gas-phase EI fragmentation pathway SnS2 + e⁻ → SnS + S⁺ + 2e⁻ by r2SCAN-D4//ωB97X-D3(BJ) (remark: not checked against measurements) => 0 K thermochemical threshold energy 12.89 eV
gas-phase dissociative ionization e⁻ + Rh(acac)(chd) → Rh(chd)⁺ + acac + 2 e⁻, acac: acetylacetonato, chd: 1,3-cyclohexadiene by r2SCAN-D4//ωB97X-D3(BJ) (remark: not checked against measurements) => 0 K thermochemical threshold energy 10.43 eV
dissociative electron ionisation of an isolated SiCl3Br molecule into SiCl2Br⁺, atomic chlorine and 2 outgoing electrons by CCSD(T)//ωB97X-D3(BJ) (remark: not checked against measurements) => 0 K thermochemical threshold energy 12.36 eV
gas-phase dissociative ionization e⁻ + Nb(NtBu)F → Nb(NtBu) + F⁺ + 2 e⁻ by B2GP-PLYP-D3(BJ)//ωB97X-D3(BJ) (remark: not checked against measurements) => 0 K thermochemical threshold energy 23.40 eV